At the r²SCAN level, VAl4 (C2/m) shows a mean atomic volume of 14.8 Å3/atom.
According to r2SCAN+U, BaCu<sub>3</sub>Si<sub>4</sub>O<sub>12</sub> (C2/m) has a calculated density of 4.47 g/cm3 and a ΔE vs. competing phases of 121 meV per atom.